First-principles data

Task: estimate the HSE06-D3(BJ)//r2SCAN+rVV10 result for the reaction BH3(g) → BH2* + H* (dissociative adsorption) at the two atoms of one dimer (bare Si and bare Si) on otherwise H-covered Si(001)-2×1 (2.36 nm² cell) (remark: r2SCAN+rVV10 missed its lab check on barriers; a higher saddle may lie on the way; the saddle covers only a later part of the step).
Answer: ΔE‡ (from the start of the path) 0.06 eV, apparent activation energy (TS relative to the separated reactants) -2.21 eV and ΔE‡_rev 0.04 eV

Task: estimate the HSE06-D3(BJ)//r2SCAN+rVV10 result for the reaction MoCl5 → MoCl4* + Cl* (opening one of the surface's Si-O bonds) on Si-CH3-terminated amorphous SiO2 (4.1 groups per nm²) (1.45 nm² cell) (remark: r2SCAN+rVV10 missed its lab check on barriers; may include the release of crowding strain; one patch of a glass that a learned potential made; the slab may have a lower form).
Answer: activation energy from the adsorbed state 1.83 eV and apparent barrier (transition state vs. separated reactants) 1.08 eV

Q: What does RPBE//r2SCAN+rVV10 give for the reaction SiH3Cl(g) → SiH2Cl* + H* (dissociative adsorption) at neighbouring atoms of two dimers in one row (bare Ge and bare Ge) on clean Si(001)-2×1 (2.36 nm² cell) (remark: r2SCAN+rVV10 missed its lab check on barriers; a state with two lone dangling bonds may have a lower, spin-polarized form)?
A: The activation barrier relative to the adsorbed state is 0.40 eV, the apparent activation energy (TS relative to the separated reactants) is 0.63 eV, the ΔE‡_rev is 1.25 eV and the maximum uphill energy along the reaction pathway, from any state to any later one is 0.63 eV.